At the r2SCAN meta-GGA level, GaInZn₄O₇ (space group P6₃/mmc) (+2.4% equibiaxial strain in (0001), other strain components zero) shows a strain energy Es of 14.95 meV atom⁻¹ and an average in-plane normal stress (+ tensile, − compressive) of 8.007 GPa. At the DFT (PBEsol) level, AlRuSr₂O₆ (space group Fm3̄m) (remark: not the ground state) shows a density of states N(E) averaged over approximately EF ± 0.2 eV of 0.332 states/eV per atom, a spin polarization ratio near the Fermi energy of 10.10 % and a largest local magnetic moment (spin contribution) of 1.299 Bohr magnetons.